{"formula": "Si(111), with one OH on each top Si atom", "case": "etch step (*Si)3Si(OH) + H2O(g) + H2O(g) → (*Si)2Si(OH)2 + *SiH + H2O(g) (H2O breaking the Si-Si back bond, with a second H2O as the proton's relay), 1.15 nm² cell", "xc": "HSE06-D3(BJ)//r2SCAN+rVV10", "remark": "r2SCAN+rVV10 missed its lab check on barriers; a barrierless path may exist; a higher saddle may lie on the way; the saddle covers only a later part of the step; the saddle covers only part of the step", "reverse barrier (from the adsorbed products) [eV]": 1.93}
{"formula": "a Ge dangling bond (backed by three Ge) near the interface of GeO2 on Ge(001)", "case": "1.5 Å into the Ge from interface 2, total charge 0, reaction: Ge-H + HF → Ge-F + H2", "xc": "r2SCAN+rVV10", "remark": "one path at one site in one model; not checked against measurements", "reverse barrier [eV]": 1.62}
{"formula": "intact Hf–O bond close to the interface between amorphous HfO2 and the amorphous SiO2 beneath it (model 2)", "case": "0.9 Å into the amorphous HfO2 from interface 1, total charge 0, reaction: among the atoms of Hf-O + H2, a step that breaks Hf-O and H-H and forms Hf-O, Hf-H, Hf-O and O-H", "xc": "HISS", "remark": "one path at one site in one model; a more direct path may be much lower; may include a change elsewhere in the stack; the end differs between HSE06 and r2SCAN; not checked against measurements", "reverse barrier [eV]": 0.55}
{"formula": "O vacancy near the SiO2/strained-Si0.5Ge0.5(001) interface, strain set by Si", "case": "2.0 Å into the amorphous SiO2 from interface 1, total charge 0, reaction: Si-Si + HF → Si-F + H-Si", "xc": "RPBE", "remark": "one path at one site in one model; an end point may not be fully relaxed; more than one step, with one saddle converged; the path dips below its end; the products have a lower arrangement; not checked against measurements", "reverse barrier [eV]": 1.49}
{"formula": "hydroxylated hexagonal La2O3(0001) (10.0 OH nm⁻²)", "case": "reaction O-H* + InMe3 → O-InMe2* + CH4 (first ligand exchange), cell cross-section 1.20 nm² parallel to the surface", "xc": "rev-vdW-DF2//r2SCAN+rVV10", "remark": "r2SCAN+rVV10 missed its lab check on barriers; other bonds change too", "reverse barrier (from the adsorbed products) [eV]": 1.33}
{"formula": "3C-SiC(001)-2×1 with H on all other surface sites", "case": "reaction SiH3* + H* → SiH2* + H2(g) (elimination from an adsorbed fragment; the group's H leaves with the other site's H) at the two atoms of one dimer (Si-SiH3 and Si-H), cell cross-section 1.52 nm² parallel to the surface", "xc": "HSE06-D3(BJ)//r2SCAN+rVV10", "remark": "not checked against measurements; the path's product lies well above the lowest", "reverse barrier (from the adsorbed products) [eV]": 0.16}
{"formula": "(100) germanium with a 2×1 dimer reconstruction and every dimer atom singly F-terminated", "case": "etch step (*Ge)GeF3 + HF(g) → *GeH + GeF4(g) (HF breaking the last Ge-Ge back bond; once the site has reacted with 2 F2), computational cell spanning 1.28 nm² in the surface plane", "xc": "rev-vdW-DF2//r2SCAN+rVV10", "remark": "r2SCAN+rVV10 missed its lab check on barriers; may include the relief of strain in an etched pit; other bonds change too", "reverse barrier (from the adsorbed products) [eV]": 1.36}
{"formula": "clean InN(0001)-2×2 with In adatoms", "case": "reaction B(C2H5)3(g) → B(C2H5)2* + C2H5* (dissociative adsorption; B(C2H5)2 goes to the In adatom and C2H5 to the In rest atom) at an adatom and the nearest rest atom (bare In and bare In), 1.30 nm² cell", "xc": "rev-vdW-DF2//r2SCAN+rVV10", "remark": "r2SCAN+rVV10 missed its lab check on barriers; the path was followed in a higher electronic state", "reverse barrier [eV]": 0.29}
{"formula": "interfacial Ge dangling bond (Si₂Ge back-bonds) at SiO2 on unstrained Si0.75Ge0.25(001)", "case": "0.9 Å into the Si0.75Ge0.25 from interface 1, total charge 0, reaction: Ge• + NH3 → Ge-NH2 + H", "xc": "LC-ωPBE", "remark": "one path at one site in one model; the bonds that change differ from those named; the released atom ends up bonded, not free; not checked against measurements", "reverse barrier [eV]": 0.14}
{"formula": "oxygen vacancy near the interface between a HfO2/SiO2 stack and Si0.75Ge0.25(001) strained to the silicon lattice", "case": "2.6 Å into the amorphous SiO2 from interface 1, the upper (001) face of Si0.75Ge0.25 against SiO2, total charge 0, reaction: among the atoms of Si-Si + HF, a step that breaks F-H and forms Hf-O, O-Hf, Si-H and Si-F", "xc": "r2SCAN+rVV10", "remark": "one path at one site in one model; a more direct path may be much lower; not checked against measurements", "reverse barrier [eV]": 4.41}
{"formula": "oxygen vacancy near the interface between amorphous Al2O3 and SnO(001)", "case": "2.7 Å into the amorphous Al2O3 from interface 1, total charge 0, reaction: the O vacancy + H2 → 2 H on its cations", "xc": "r2SCAN+rVV10", "remark": "one path at one site in one model; the products have a lower arrangement; not checked against measurements", "reverse barrier [eV]": 1.52, "reaction energy (final less initial state) [eV]": -1.03}
{"formula": "a Ga dangling bond (backed by two As and one O) near the interface of Al2O3 on cation-terminated In0.5Ga0.5As(001)", "case": "0.5 Å into the In0.5Ga0.5As from interface 2, the lower cation-terminated (001) face of In0.5Ga0.5As against Al2O3, total charge 0, reaction: Ga-H → bare Ga + H on a nearby anion", "xc": "r²SCAN", "remark": "one path at one site in one model; the products have a lower arrangement; not checked against measurements", "reverse barrier [eV]": 0.24, "reaction energy (final less initial state) [eV]": 0.89}
{"formula": "hydrogen-passivated (2×1) reconstruction of the silicon (001) surface, outside the reaction site", "case": "reaction GeH3* + H* → GeH2* + H2(g) (elimination from an adsorbed fragment; the group's H leaves with the other site's H) at the two atoms of one dimer (Ge-GeH3 and Ge-H), cell cross-section 2.36 nm² parallel to the surface", "xc": "HSE06-D3(BJ)//r2SCAN+rVV10", "remark": "not checked against measurements; the path's product lies well above the lowest", "reverse barrier (from the adsorbed products) [eV]": 0.05}
{"formula": "Si dangling bond back-bonded to three O atoms near the SiO2/Si(001) interface", "case": "3.1 Å into the amorphous SiO2 from interface 1, total charge 0, reaction: Si• + NH3 → Si-NH2 + H", "xc": "r2SCAN+rVV10", "remark": "one path at one site in one model; the bonds that change differ from those named; the products have a lower arrangement; not checked against measurements", "reverse barrier [eV]": 0.21}
{"formula": "adsorbate-free AlN(10-10)", "case": "reaction GaCl3(g) → GaCl2* + Cl* (dissociative adsorption; GaCl2 goes to the N atom and Cl to the Al atom) at two bonded surface atoms (bare Al and bare N), cell cross-section 1.23 nm² parallel to the surface", "xc": "RPBE//r2SCAN+rVV10", "remark": "r2SCAN+rVV10 missed its lab check on barriers; a higher saddle may lie on the way; the saddle covers only a later part of the step; the saddle covers only part of the step; the saddle may be that of another motion", "reverse barrier [eV]": 0.17}
{"formula": "α-cristobalite SiO2(101) with a single-silanol density of 4.9 × 10^14 cm⁻²", "case": "etch step (*O)3Si(OH) + HF(g) + NH3(g) → (*O)3SiF + H2O(g) + NH3(g) (HF replacing OH, with NH3 as the proton's relay), simulation cell with a 1.63 nm² cross-section parallel to the surface", "xc": "RPBE//r2SCAN+rVV10", "remark": "r2SCAN+rVV10 missed its lab check on barriers; a higher saddle may lie on the way; the saddle covers only a later part of the step; the saddle covers only part of the step", "reverse barrier (from the adsorbed products) [eV]": 1.13}
{"formula": "O vacancy near the a-HfO2/monolayer-WS2 interface", "case": "3.2 Å into the amorphous HfO2 from interface 1, total charge 0, reaction: among the atoms of the O vacancy + H2, a step that breaks Hf-H and forms Hf-H", "xc": "HISS", "remark": "one path at one site in one model; a more direct path may be much lower; a doubtful saddle; no saddle lies above both ends; not checked against measurements", "reverse barrier [eV]": 1.47}
{"formula": "Si dangling bond with two Si and one O back bonds near the Si(001)/HfO2 interface", "case": "0.4 Å into the Si from interface 1, the upper (001) face of Si against HfO2, total charge 0, reaction: Si• + NH3 → Si-NH2 + H", "xc": "r²SCAN", "remark": "one path at one site in one model; the bonds that change differ from those named; the released atom ends up bonded, not free; the products have a lower arrangement; not checked against measurements", "reverse barrier [eV]": 0.45}
{"formula": "a regular O atom near the interface of amorphous SiO2 on β-Ga2O3(-201)", "case": "1.4 Å into the amorphous SiO2 from interface 1, total charge +1, reaction: among the atoms of O-H, a step that breaks Ga-O and O-H and forms O-H", "xc": "HISS", "remark": "one path at one site in one model; a more direct path may be much lower; the products have a lower arrangement; not checked against measurements", "reverse barrier [eV]": 0.21}
{"formula": "a C dangling bond (backed by three Si, a C adatom on the hollow site) near the interface of SiO2 on the polar faces of 4H-SiC (model 3)", "case": "0.5 Å into the amorphous SiO2 from interface 1, the Si face, (0001), of 4H-SiC against SiO2, total charge 0, reaction: C• + H2 → C-H + H", "xc": "LC-ωPBE", "remark": "one path at one site in one model; the products have a lower arrangement; the same calculation in HSE06 missed its lab check", "reverse barrier [eV]": 0.61}
{"formula": "clean InP(110) slab", "case": "etch step *InCl + HCl(g) → *InCl-Cl + H (on 1 P), where Cl is shared with In (HCl splitting its H-Cl bond; once the site has reacted with 1 HCl), simulation cell with a 1.47 nm² cross-section parallel to the surface", "xc": "rev-vdW-DF2//r2SCAN+rVV10", "remark": "not checked against measurements; a higher saddle may lie on the way; the product is barely a minimum; the saddle covers only a later part of the step; the saddle covers only part of the step", "reverse barrier [eV]": 0.01}
{"formula": "β-Si3N4(0001) substrate with reactive-site densities of 6.0 NH2/nm² and 6.0 NH/nm²", "case": "reaction N-H* + N-Si(SiCl3)Cl2* → (N)2Si(SiCl3)Cl* + HCl (later ligand exchange; following N-H* + Si2Cl6 → N-Si(SiCl3)Cl2* + HCl; the grafted Si is bonded to one NH of the surface; SiCl3 = trichlorosilyl), cell cross-section 1.50 nm² parallel to the surface", "xc": "ωB97M-V//r2SCAN+rVV10 with a CCSD(T) cluster correction", "remark": "r2SCAN+rVV10 missed its lab check on barriers; may be largely strain; other bonds change too; the saddle may be that of another motion", "reverse barrier (largest rise from a minimum to a saddle) [eV]": 0.78}
{"formula": "Si dangling bond with two Si and one O back bonds near the Si(001)/Al2O3 interface", "case": "0.6 Å into the Si from interface 2, the lower (001) face of Si against Al2O3, total charge 0, reaction: Si-F + H2O → Si-OH + HF", "xc": "r²SCAN", "remark": "one path at one site in one model; an end point may not be fully relaxed; the path dips below its end; not checked against measurements", "reverse barrier [eV]": 0.55, "reaction energy (final less initial state) [eV]": 1.41}
{"formula": "ordinary Si–O bond near the interface between the SiO2 film and the polar surfaces of GaN", "case": "1.3 Å into the amorphous SiO2 from interface 1, the Ga face, (0001), of GaN against SiO2, total charge 0, reaction: Si-O + NH3 → Si-NH2 + H-O", "xc": "HSE06", "remark": "one path at one site in one model; not checked against measurements", "reverse barrier [eV]": 3.05}
{"formula": "rutile SnO2(110), hydroxylated with 4.7 terminal OH/nm² and 4.7 bridging OH/nm²", "case": "reaction O-H* + SiH3(NiPr2) → O-SiH3* + HNiPr2 (first ligand exchange), cell cross-section 1.29 nm² parallel to the surface", "xc": "r2SCAN+rVV10", "remark": "this method missed its lab check on barriers; a higher saddle may lie on the way; a lower path may exist; other bonds change too; sensitive to the slab's thickness; the by-product is still bonded", "reverse barrier (from the adsorbed products) [eV]": 0.18}